Calculated properties

| formula | symmetry | method | remark | energy of formation [eV per atom] |
|---|---|---|---|---|
| Mg2AuAg | Fm-3m | PBE | - | -0.4 |
| RuTiV2O8 | Imm2 | PBE | doubtful: it includes the strain energy of another functional's geometry | -2.1 |
| Sm6Co2In | Immm | PBE | - | -0.2 |
| MgZn6O7 | C2/m | PBEsol | - | -1.6 |
| ZnTiMoO6 | Cm | LDA | - | -2.5 |
| Au2BiSbSe4 | Cc | PBE+D4 | doubtful: it includes the strain energy of another functional's geometry | 0.0 |
| Ga6AsSb5 | Cm | rSCAN | doubtful: it includes the strain energy of another functional's geometry | -0.3 |
| Ba3HfTi2O9 | Amm2 | PBEsol | - | -3.3 |